Computed values

RPBE//r²SCAN+rVV10 predicts that the removal of one surface atom as GeI(g) on Ge(100)-p(2×2) + 1.6 I/nm², adsorbed on the bare buckled-dimer surface (1.28 nm² slab cell) (remark: not checked against measurements; an upper bound) has a minimum removal energy over the sites sampled, any ligands coming from the surface of 3.12 eV.

HSE06//r²SCAN+rVV10 predicts that the removal of one surface atom as SiCl4(g) on Cl-covered buckled-dimer Si0.5Ge0.5(100)-p(2×2) (8.2 Cl per nm², starting from the bare surface) (1.23 nm² slab cell) (remark: not checked against measurements; a rebuilt layer, which a real surface needn't reach; an upper bound; one random arrangement of the alloy) has a minimum removal energy over the sites sampled, any ligands coming from the surface of 1.96 eV.